Simulation summary

- normal As–As bond plus one extra N atom near the interface of Al2O3 with As-terminated In0.5Ga0.5As(001), 1.2 Å into the In0.5Ga0.5As from interface 1, the upper As-terminated (001) face of In0.5Ga0.5As against Al2O3: HSE06 (remark: one site in one model; a metastable level; includes a wider rearrangement of the stack; this method missed its lab check) Et − Ev (+1/0), In0.5Ga0.5As 0.23 eV, Et − Ev (0/-1), In0.5Ga0.5As 0.15 eV